- GdB₂C in R3̄m, rhombohedral: r2SCAN calculated band gap 0.00 eV
- Cs₂Mg₂Be₃F₁₂ in P2₁3, cubic: HSE06 calculated band gap 9.94 eV
- ZnFe₂GeN₄ in Pmn2₁, orthorhombic: r2SCAN calculated band gap 1.69 eV
- Zr₈NbPb₃C₆ in P6₃/mcm, hexagonal: r2SCAN calculated band gap 0.00 eV
- ditungsten trinitride in Cm, monoclinic: r2SCAN calculated band gap 0.00 eV
- PbHfF₈ in I4̄m2, tetragonal: HSE06 calculated band gap 4.38 eV
- SbAsSe₄ in C2/m, monoclinic: r2SCAN+rVV10 calculated band gap 0.56 eV
- RbBi₂VO₆ in Cc, monoclinic: G0W0 with spin-orbit coupling calculated band gap 4.52 eV
- ScB₃S₆ in P31c, trigonal: r2SCAN+rVV10 calculated band gap 2.26 eV
- KFeO(CO₃) in Pnma, orthorhombic: r2SCAN+U calculated band gap 2.09 eV
- cubic spinel zinc silicate: r2SCAN calculated band gap 3.34 eV; vs measured: Zn2SiO4 (willemite, R-3): band gap 5.4 eV
- MoAuAsS in R3m: HSE06 calculated band gap 0.60 eV
- Be₂Al₂O₅ in C2/c, monoclinic: r2SCAN calculated band gap 7.32 eV
- Ba₂Hg₆Sc₃CrRu₄O₂₄ in R3̄, rhombohedral: HSE06 calculated band gap 1.38 eV
- ordered Sc₁.₅In₁.₅NOF₁₀ in P1, triclinic: HSE06 calculated band gap 5.43 eV
- Ni₃IrO₆ in R3, rhombohedral: r2SCAN+U calculated band gap 0.29 eV